Simulation summary

According to HISS, an As dangling bond (backed by one Al, one Ga and one In) with O in place of the As near the interface of Al2O3 on As-terminated In0.5Ga0.5As(001) (0.8 Å into the In0.5Ga0.5As from interface 2, the lower As-terminated (001) face of In0.5Ga0.5As against Al2O3) (remark: one site in one model; shallow levels aren't counted) has a stable charge with the Fermi level at the VBM of In0.5Ga0.5As of 0.00 e and a stable charge with the Fermi level at the CBM of In0.5Ga0.5As of -2 e.